With LAK on r2SCAN geometries, we obtain for an O atom (bonded to 1 In, 1 Ga and 1 Zn; 2.82 Å from the defect) at an O vacancy holding one H (charge -1; as H on metal; the missing O was bonded to 1 Ga and 2 Zn; nearest metals Ga at 1.7 Å, Zn at 1.9 Å, Zn at 2.1 Å, Ga at 3.2 Å and Ga at 3.6 Å) in a-InGaZnO4 (remark: such values missed their lab check; a learned potential made the glass; it may ionize in a larger cell; metals trap two of the electrons, and in HSE06 such forms are almost never as stable as charge +1) a ¹⁷O NMR quadrupolar coupling parameter C_Q of 4.69 MHz.